Formula & Symmetry & Case & lab value & Functional & Remark & Result \\
\hline
Na7Ag5Sb4O16 & No. 3 & - & - & DFT (PBEsol) & doubtful: the cell and its end members may not have kept one structure & formation energy referenced to the P4122 phases of Ag3SbO4 and Na3SbO4 -21.53 meV per atom \\
CaCuAs & No. 189 & - & - & MS1 & doubtful: it includes the strain energy of another functional's geometry & E_form -0.7 eV atom⁻¹ \\
Mg3Y3Pt2Al & No. 157 & neutral platinum vacancy, 54-atom cell & - & r2SCAN meta-GGA & - & average nearest-neighbor outward relaxation at the defect site 0.092 Å; displacement d_max of the most displaced host atom 0.138 Å \\
Mg3WN3 & Cmcm & (001) surface, 4.4 Å film & - & HSE06 hybrid DFT & - & IP 3.1 eV \\
Fe5CoNi4 & No. 123 & - & - & PET-OMat-S (machine-learned potential) & - & mean atomic volume 11 Å3/atom \\
MnPdNiGa & No. 119 & (100) surface plane, 5.7 Å film & - & PET-OMat-S (machine-learned potential) & - & E_surf 1.5 J m⁻² \\
V2Fe3Al & - & (101) thin film, about 11 Å thick ({310} on the underlying cubic axes), with Ni for the outermost Fe & - & DFT (PBEsol) & doubtful & magnetic moment 0.0 μ_B/atom \\
ScRh3 & No. 221 & (111) surface plane, 6.7 Å film & - & HSE06 hybrid DFT & - & electron work function 4.2 eV \\
Ca2HfIr3 & No. 194 & - & - & DFT-LDA & - & DOS within ~0.4 eV of EF 0.649 states/eV per atom \\
Co7Ge4 & No. 187 & neutral cobalt interstitial, 33-atom cell & - & DFT (PBEsol) & doubtful & displacement d_max of the most displaced host atom 0.731 Å \\
copper indium sulfide & No. 33 & (010) surface plane, 7.7 Å film & CuInS2 (I-42d): ionisation energy = 5.05 eV & r2SCAN meta-GGA & - & IP 5.3 eV \\
In2Al5Sb7 & No. 119 & neutral aluminum vacancy (site 3 of 3), 28-atom cell, from the pure elements & - & MACE-MPA-0 (machine-learned potential) & - & formation energy E_f 1.7 eV \\